Ba4Ru4AsP3 (space group I4mm) by BEEF-vdW (remark: doubtful: it includes the strain energy of another functional's geometry) -> mixing energy relative to BaRuP and BaRuAs in the P4/nmm structure 2.511 meV per atom